Simulation summary

crystal; space group; experiment; method; Debye temperature from elastic constants [K]
copper indium sulfide; Ama2; CuInS2 (chalcopyrite, I-42d): Debye temperature 273 K (low-temperature limit, T to 0 K); SevenNet-0+D3(BJ) (machine-learned potential); 219.0
PbBaGe2; C2/m; -; PET-OMAD-S (machine-learned potential); 160.2
AlIn2BO6; R32; -; MACE-MPA-0 (machine-learned potential); 471.4
Ga2In2PAs3; Pmm2; -; PET-OMat-S (machine-learned potential); 279.1
Ni2Pd3VSi2Ge; Pm; -; SevenNet-l3i5 (machine-learned potential); 321.4
MgZn3Si4O12; C2; -; GGA-PBEsol; 554.6
Al2AsP; P-4m2; -; PET-MAD-S 1.6+D3(BJ) (machine-learned potential); 446.5
InAlGaB5N8; Pm; -; GGA-PBEsol; 801.2
TiZrSr2O6; P4/m; -; MACE-MPA-0+D3(BJ) (machine-learned potential); 612.6
SrPbNiWO6; F-43m; -; PET-OMat-S (machine-learned potential); 397.1
AuCuLi2O2; Fmmm; -; SevenNet-0 (machine-learned potential); 289.6
Na4Br3Cl; Pm-3m; -; PBEsol+D3(BJ); 250.5